Within r2SCAN50, AuNCO (space group Pm, No. 6) is found to have a computed Eg of 3.8 eV.